First-principles data

Calculations on the Mn_Ga-Ge_Ga associate in gallium nitride (GaN) (charge 0, spin 5/2, about C1 symmetry, nucleus: Ga with 4 N at 1.90 to 1.96 Å, 3.18 Å from the atom with the most spin) with DD-PBE0 on HSE06 geometries yield a quadrupole coupling eQVzz/h of ⁶⁹Ga of -12.1 MHz and a net spin on the atom (in its Voronoi cell) of 0.011 electrons.